Computed values

At the r²SCAN+rVV10 level, the reaction MoOCl3* + H2 → MoHOCl2* + HCl on amorphous Ta2O5 with 4.7 OH per nm², carrying the product of O-H* + MoOCl4 → O-MoOCl3* + HCl (1.27 nm² cell) (remark: not checked against measurements; one patch of a glass that a learned potential made; the precursor's own reaction is doubtful; the slab has a lower form) shows a reaction energy (from the separated reactants to the adsorbed products) of 0.57 eV, a reaction energy (from the separated reactants to the separated products) of 1.00 eV and a desorption energy of the gaseous product of 0.43 eV.
At the rev-vdW-DF2//r²SCAN+rVV10 level, the reaction [C4H9S]* + WF6 → F* + [C4H9S]WF5* at a full inhibitor layer of butanethiol (bound by BuSH → C4H9S* + ½ H2; 6.1 per nm²) on pristine W(110) (supercell area of 1.48 nm²) (remark: not checked against measurements) shows a reaction energy (from the separated reactants to the adsorbed products) of 0.46 eV and a reaction energy (from the separated reactants to the separated products) of 1.98 eV.
According to optB88-vdW//r²SCAN+rVV10, the reaction Ru(tmm)(CO)3 → Ru(tmm)(CO)2* + CO (Ru(tmm)(CO)3 = tricarbonyl(trimethylenemethane)ruthenium) at a full inhibitor layer of ethanol (bound by EtOH + OH* → C2H5O* + H2O; 4.5 per nm²), less one molecule per cell, on monoclinic ZrO2(-111), hydroxylated (4.5 bridging OH per nm²) (supercell area of 1.33 nm²) (remark: not checked against measurements; a spectator ligand has slipped on or left its metal) has a reaction energy (from the separated reactants to the separated products) of 1.46 eV.
At the optB88-vdW//r²SCAN+rVV10 level, the reaction Ge-H* + Si2H6 → Ge-SiH2(SiH3)* + H2 on Ge(100)-(2×1), with one H on each dimer atom (1.28 nm² cell) (remark: not checked against measurements; other bonds change too) shows a reaction energy (from the separated reactants to the adsorbed products) of -0.60 eV, a reaction energy (from the separated reactants to the separated products) of -0.54 eV and a desorption energy of the gaseous product of 0.06 eV.